Simulation summary

Br/graphene (single atom, free-standing sheet, C₆-ring vacancy with its 6 edge atoms replaced by N)
functional: transition-state theory on HSE06-D3(BJ) on r2SCAN+rVV10 geometries
remark: not checked against measurements; may not be converged; the atom probably desorbs more easily than it passes; rough, by a factor of ten or more; no tunnelling
log10 of the jump frequency in s⁻¹ from the landing site over the through-membrane barrier at 25 °C: -4.2
log10 of the jump frequency in s⁻¹ from the landing site over the through-membrane barrier at 400 °C: 4.8

single CO molecule on free-standing 1L h-BN with a triangular N-centred four-atom vacancy whose 6 edge atoms are replaced by O
functional: transition-state theory on HSE06-D3(BJ) on r2SCAN+rVV10 geometries
remark: not checked against measurements; rough, by a factor of ten or more; no tunnelling
log10 of the permeation rate per pore in s⁻¹ from the gas at 1 bar and 25 °C: -8.2
log10 of the permeation rate per pore in s⁻¹ from the gas at 1 bar and 400 °C: -1.0

one Ne atom on unsupported pristine monolayer MoSe2 in the 1H phase
functional: transition-state theory on rev-vdW-DF2 on r2SCAN+rVV10 geometries
remark: not checked against measurements; rough, by a factor of ten or more; no tunnelling
log10 of the permeation rate per pore in s⁻¹ from the gas at 1 bar and 25 °C: -110.0
log10 of the permeation rate per pore in s⁻¹ from the gas at 1 bar and 400 °C: -45.4

one H2 molecule on free-standing pristine monolayer InSe
functional: transition-state theory on r2SCAN+rVV10
remark: not checked against measurements; rough, by a factor of ten or more; no tunnelling
log10 of the permeation rate per pore in s⁻¹ from the gas at 1 bar and 25 °C: -23.4
per-pore permeation prefactor as log₁₀(A/s⁻¹), from the free gas at 25 °C and 1 bar: 5.4
log10 of the permeation rate per pore in s⁻¹ from the gas at 1 bar and 400 °C: -6.4
per-pore permeation prefactor as log₁₀(A/s⁻¹), from the free gas at 400 °C and 1 bar: 6.4

one argon atom on suspended defect-free graphene
functional: transition-state theory on rev-vdW-DF2 on r2SCAN+rVV10 geometries
remark: not checked against measurements; bonds of the sheet break open; rough, by a factor of ten or more; no tunnelling
log10 of the permeation rate per pore in s⁻¹ from the gas at 1 bar and 25 °C: -297.9
log10 of the permeation rate per pore in s⁻¹ from the gas at 1 bar and 400 °C: -128.8

one HCl molecule on free-standing graphene with a six-atom hole (one ring) whose 6 rim atoms are replaced by N
functional: transition-state theory on RPBE-D3(0) on r2SCAN+rVV10 geometries
remark: not checked against measurements; rough, by a factor of ten or more; no tunnelling
log10 of the permeation rate per pore in s⁻¹ from the gas at 1 bar and 25 °C: -11.1
log10 of the permeation rate per pore in s⁻¹ from the gas at 1 bar and 400 °C: -2.3

one Ar atom on free-standing monolayer 1H-WS2 with two S vacancies, one in each face and as close as they can be
functional: transition-state theory on rev-vdW-DF2 on r2SCAN+rVV10 geometries
remark: not checked against measurements; bonds of the sheet break open; new bonds form within the sheet; an electronic state is unsure; rough, by a factor of ten or more; no tunnelling
log10 of the permeation rate per pore in s⁻¹ from the gas at 1 bar and 25 °C: -124.3
log10 of the permeation rate per pore in s⁻¹ from the gas at 1 bar and 400 °C: -51.8

single NO molecule on pristine free-standing 2D SiO2 (hexagonal bilayer)
functional: transition-state theory on HSE06-D3(BJ) on r2SCAN+rVV10 geometries
remark: not checked against measurements; rough, by a factor of ten or more; no tunnelling
log10 of the permeation rate per pore in s⁻¹ from the gas at 1 bar and 25 °C: -6.7
log10 of the permeation rate per pore in s⁻¹ from the gas at 1 bar and 400 °C: -0.2

one Cl atom on free-standing graphene with a six-atom hole (one ring) whose 6 rim atoms each carry one H
functional: transition-state theory on HSE06-D3(BJ) on r2SCAN+rVV10 geometries
remark: not checked against measurements; rough, by a factor of ten or more; no tunnelling
log10 of the jump frequency in s⁻¹ from the landing site over the through-membrane barrier at 25 °C: -16.0
log10 of the jump frequency in s⁻¹ from the landing site over the through-membrane barrier at 400 °C: -0.6

one Kr atom on free-standing monolayer h-BN with a ten-atom hole (two fused rings) whose 8 rim atoms each carry one H, the relaxed defect's two sides differ, and one is called the upper
functional: transition-state theory on HSE06-D3(BJ) on r2SCAN+rVV10 geometries
remark: not checked against measurements; rough, by a factor of ten or more; no tunnelling
log10 of the permeation rate per pore in s⁻¹ from the gas at 1 bar and 25 °C: -2.1
log10 of the permeation rate per pore in s⁻¹ from the gas at 1 bar and 400 °C: 2.6

one He atom on defective freestanding ML 1H-WS2 (single S vacancy in the top plane)
functional: transition-state theory on rev-vdW-DF2 on r2SCAN+rVV10 geometries
remark: not checked against measurements; rough, by a factor of ten or more; no tunnelling
log10 of the permeation rate per pore in s⁻¹ from the gas at 1 bar and 25 °C: -89.9
log10 of the permeation rate per pore in s⁻¹ from the gas at 1 bar and 400 °C: -36.2

one Ar atom on free-standing monolayer h-BN with a ten-atom hole (two fused rings) whose 8 rim atoms each carry one H, the relaxed defect's two sides differ, and one is called the upper
functional: transition-state theory on rev-vdW-DF2 on r2SCAN+rVV10 geometries
remark: not checked against measurements; rough, by a factor of ten or more; no tunnelling
log10 of the permeation rate per pore in s⁻¹ from the gas at 1 bar and 25 °C: 3.3
log10 of the permeation rate per pore in s⁻¹ from the gas at 1 bar and 400 °C: 5.1

one He atom on free-standing monolayer h-BN with a triangular nine-atom hole (six B and three N) whose 9 rim atoms each carry one H
functional: transition-state theory on HSE06-D3(BJ) on r2SCAN+rVV10 geometries
remark: not checked against measurements; rough, by a factor of ten or more; no tunnelling
log10 of the permeation rate per pore in s⁻¹ from the gas at 1 bar and 25 °C: 7.7
log10 of the permeation rate per pore in s⁻¹ from the gas at 1 bar and 400 °C: 8.0

one Ne atom on free-standing pristine monolayer 1H-MoS2
functional: transition-state theory on r2SCAN+rVV10
remark: not checked against measurements; rough, by a factor of ten or more; no tunnelling
log10 of the permeation rate per pore in s⁻¹ from the gas at 1 bar and 25 °C: -131.3
per-pore permeation prefactor as log₁₀(A/s⁻¹), from the free gas at 25 °C and 1 bar: 5.2
log10 of the permeation rate per pore in s⁻¹ from the gas at 1 bar and 400 °C: -54.9
per-pore permeation prefactor as log₁₀(A/s⁻¹), from the free gas at 400 °C and 1 bar: 5.6

one He atom on free-standing graphene with a 21.8° tilt boundary of pentagons and heptagons
functional: transition-state theory on r2SCAN+rVV10
remark: not checked against measurements; rough, by a factor of ten or more; no tunnelling
log10 of the permeation rate per pore in s⁻¹ from the gas at 1 bar and 25 °C: -88.6
per-pore permeation prefactor as log₁₀(A/s⁻¹), from the free gas at 25 °C and 1 bar: 4.2
log10 of the permeation rate per pore in s⁻¹ from the gas at 1 bar and 400 °C: -35.7
per-pore permeation prefactor as log₁₀(A/s⁻¹), from the free gas at 400 °C and 1 bar: 5.4

one Br atom on free-standing monolayer h-BN with a four-atom hole (one N and its three neighbours) whose 6 rim atoms are replaced by O
functional: transition-state theory on HSE06-D3(BJ) on r2SCAN+rVV10 geometries
remark: not checked against measurements; the atom probably desorbs more easily than it passes; rough, by a factor of ten or more; no tunnelling
log10 of the jump frequency in s⁻¹ from the landing site over the through-membrane barrier at 25 °C: -19.1
log10 of the jump frequency in s⁻¹ from the landing site over the through-membrane barrier at 400 °C: -2.2

one He atom on free-standing monolayer 1H-WSe2 with two Se vacancies, one in each face and as close as they can be
functional: transition-state theory on r2SCAN+rVV10
remark: not checked against measurements; bonds of the sheet break open; rough, by a factor of ten or more; no tunnelling
log10 of the permeation rate per pore in s⁻¹ from the gas at 1 bar and 25 °C: -64.2
per-pore permeation prefactor as log₁₀(A/s⁻¹), from the free gas at 25 °C and 1 bar: 5.8
log10 of the permeation rate per pore in s⁻¹ from the gas at 1 bar and 400 °C: -24.7
per-pore permeation prefactor as log₁₀(A/s⁻¹), from the free gas at 400 °C and 1 bar: 6.3

one Ne atom on free-standing monolayer 1H-WSe2 with two Se vacancies, one in each face and as close as they can be
functional: transition-state theory on r2SCAN+rVV10
remark: not checked against measurements; bonds of the sheet break open; new bonds form within the sheet; rough, by a factor of ten or more; no tunnelling
log10 of the permeation rate per pore in s⁻¹ from the gas at 1 bar and 25 °C: -74.1
per-pore permeation prefactor as log₁₀(A/s⁻¹), from the free gas at 25 °C and 1 bar: 6.2
log10 of the permeation rate per pore in s⁻¹ from the gas at 1 bar and 400 °C: -29.2
per-pore permeation prefactor as log₁₀(A/s⁻¹), from the free gas at 400 °C and 1 bar: 6.4

one Kr atom on free-standing pristine graphene
functional: transition-state theory on RPBE-D3(0) on r2SCAN+rVV10 geometries
remark: not checked against measurements; bonds of the sheet break open; rough, by a factor of ten or more; no tunnelling
log10 of the permeation rate per pore in s⁻¹ from the gas at 1 bar and 25 °C: -306.6
log10 of the permeation rate per pore in s⁻¹ from the gas at 1 bar and 400 °C: -132.7

isolated Ar atom on a suspended pristine bilayer of hexagonal SiO2
functional: transition-state theory on RPBE-D3(0) on r2SCAN+rVV10 geometries
remark: not checked against measurements; rough, by a factor of ten or more; no tunnelling
log10 of the permeation rate per pore in s⁻¹ from the gas at 1 bar and 25 °C: -18.7
log10 of the permeation rate per pore in s⁻¹ from the gas at 1 bar and 400 °C: -5.0

one Ne atom on free-standing pristine monolayer h-BN
functional: transition-state theory on rev-vdW-DF2 on r2SCAN+rVV10 geometries
remark: not checked against measurements; bonds of the sheet break open; rough, by a factor of ten or more; no tunnelling
log10 of the permeation rate per pore in s⁻¹ from the gas at 1 bar and 25 °C: -191.5
log10 of the permeation rate per pore in s⁻¹ from the gas at 1 bar and 400 °C: -81.5

one O atom on free-standing pristine monolayer h-BN
functional: transition-state theory on r2SCAN+rVV10
remark: not checked against measurements; bonds of the sheet break open; the atom probably desorbs more easily than it passes; rough, by a factor of ten or more; no tunnelling
log10 of the jump frequency in s⁻¹ from the landing site over the through-membrane barrier at 25 °C: -50.1
log10 of the prefactor for crossing the barrier through the sheet in s⁻¹ (from where it lands, 25 °C): 12.7
log10 of the jump frequency in s⁻¹ from the landing site over the through-membrane barrier at 400 °C: -14.9
log10 of the prefactor for crossing the barrier through the sheet in s⁻¹ (from where it lands, 400 °C): 12.9

one neon atom on suspended defect-free graphene
functional: transition-state theory on rev-vdW-DF2 on r2SCAN+rVV10 geometries
remark: not checked against measurements; bonds of the sheet break open; rough, by a factor of ten or more; no tunnelling
log10 of the permeation rate per pore in s⁻¹ from the gas at 1 bar and 25 °C: -249.9
log10 of the permeation rate per pore in s⁻¹ from the gas at 1 bar and 400 °C: -107.4

one nitrogen atom on suspended defect-free graphene
functional: transition-state theory on rev-vdW-DF2 on r2SCAN+rVV10 geometries
remark: not checked against measurements; bonds of the sheet break open; the atom probably desorbs more easily than it passes; rough, by a factor of ten or more; no tunnelling
log10 of the jump frequency in s⁻¹ from the landing site over the through-membrane barrier at 25 °C: -56.5
log10 of the jump frequency in s⁻¹ from the landing site over the through-membrane barrier at 400 °C: -17.6